Compound	Case	Method	Smallest Ge-Ir spacing around the Ge solute [angstrom]	q$_{Bader}$ of the Ge solute [e]	V$_{Vor}$(Ge solute) [Å3]
Ge at the Ir Σ3 (112)[1$\bar{1}$0] symmetric tilt GB (fcc)	lowest-energy site, one solute atom per 0.72 nm²	DFT (r2SCAN)	2.58	0.66	15.4